Simulation summary

triclinic ZnGa2Te2S2 (space group P1, no. 1) by r²SCAN and r²SCAN+rVV10 (remark: signs depend on the cell's orientation) => electro-optic tensor element r52 3.93 pm/V, electro-optic tensor element r63 3.92 pm/V, electro-optic tensor element r41 3.86 pm/V, electro-optic tensor element r43 1.91 pm/V, electro-optic tensor element r32 1.51 pm/V, electro-optic tensor element r22 1.35 pm/V
tetragonal AgHg2AlS4 (space group I-42m, no. 121) by DFT (r2SCAN) (remark: signs depend on the cell's orientation) => electro-optic tensor element r41 12.6 pm/V, electro-optic tensor element r63 6.31 pm/V
RbLiMoO4 (space group Cc) by DFT (r2SCAN) (remark: signs depend on the cell's orientation) => electro-optic tensor element r62 1.21 pm/V, electro-optic tensor element r33 1.19 pm/V, electro-optic tensor element r53 -0.99 pm/V, electro-optic tensor element r31 -0.74 pm/V, electro-optic tensor element r51 -0.72 pm/V, electro-optic tensor element r23 -0.63 pm/V
delta-ZnCl2 by r²SCAN and r²SCAN+rVV10 (remark: signs depend on the cell's orientation) => electro-optic tensor element r33 -2.39 pm/V, electro-optic tensor element r23 1.65 pm/V, electro-optic tensor element r51 1.54 pm/V, electro-optic tensor element r13 1.30 pm/V, electro-optic tensor element r42 0.83 pm/V
NiO2 (space group P63mc) by r²SCAN and r²SCAN+U and r²SCAN+U+rVV10 (remark: signs depend on the cell's orientation) => electro-optic tensor element r51 0.34 pm/V, electro-optic tensor element r33 -0.24 pm/V, electro-optic tensor element r13 0.12 pm/V
hexagonal Ba4OBr6 (space group P6_3mc, no. 186) by r²SCAN and r²SCAN+rVV10 (remark: signs depend on the cell's orientation) => electro-optic tensor element r13 -0.65 pm/V, electro-optic tensor element r51 -0.49 pm/V, electro-optic tensor element r33 0.00 pm/V
tetragonal Ag2InBS4 (space group I-4, no. 82) by DFT (r2SCAN) (remark: signs depend on the cell's orientation) => electro-optic tensor element r51 3.14 pm/V, electro-optic tensor element r41 -3.02 pm/V, electro-optic tensor element r13 2.95 pm/V, electro-optic tensor element r63 -2.25 pm/V
Hg3Se2Cl2 (space group I213) by r²SCAN and r²SCAN+rVV10 (remark: signs depend on the cell's orientation) => electro-optic tensor element r41 2.34 pm/V
trigonal CaSiTeO6 (space group P312, no. 149) by DFT (r2SCAN) (remark: signs depend on the cell's orientation) => electro-optic tensor element r22 1.33 pm/V, electro-optic tensor element r41 -0.02 pm/V
monoclinic Se2S (space group P2_1, no. 4) by r²SCAN and r²SCAN+rVV10 (remark: signs depend on the cell's orientation) => electro-optic tensor element r22 7.11 pm/V, electro-optic tensor element r63 4.41 pm/V, electro-optic tensor element r41 1.98 pm/V, electro-optic tensor element r52 1.63 pm/V, electro-optic tensor element r43 0.92 pm/V, electro-optic tensor element r61 0.78 pm/V
cubic Mg3HgS4 (space group P-43m, no. 215) by DFT (r2SCAN) (remark: signs depend on the cell's orientation) => electro-optic tensor element r41 -3.18 pm/V
monoclinic Ru2SeS3 (space group P2_1, no. 4) by DFT (r2SCAN) (remark: signs depend on the cell's orientation) => electro-optic tensor element r32 -0.26 pm/V, electro-optic tensor element r12 -0.16 pm/V, electro-optic tensor element r43 -0.13 pm/V, electro-optic tensor element r61 -0.09 pm/V, electro-optic tensor element r52 0.09 pm/V, electro-optic tensor element r41 0.08 pm/V